Calculated properties

HSE run on Ba2GeTe2Se2 in P21/m finished: calculated least direct gap = 1.57 eV, calculated band gap with spin-orbit coupling = 1.40 eV
r²SCAN run on Ni2W3N in P4_132, no. 213, (100) facet, no spin finished: surface energy = 3.0 J/m²